DFT results

## BBi (space group P-3m1)
r2SCAN+rVV10 results
density: 8.31 g/cc
decomposition energy (negative if stable): 70 meV per atom
atomisation energy per atom: 4.35 eV atom⁻¹
density of states at the Fermi level: 0.07 per eV per atom

## orthorhombic MgN₂Ta (space group No. 58), non-spin-polarized
r²SCAN results
density: 9.38 g/cc
atomisation energy per atom: 6.15 eV atom⁻¹

## monoclinic AsLi₅O (space group No. 15)
r2SCAN+rVV10 results
density: 2.41 g/cc
decomposition energy (negative if stable): 34 meV per atom
atomisation energy per atom: 3.29 eV atom⁻¹

## monoclinic N₆NbSi₂Ta (space group No. 15)
r²SCAN results
density: 5.93 g/cc
decomposition energy (negative if stable): 95 meV per atom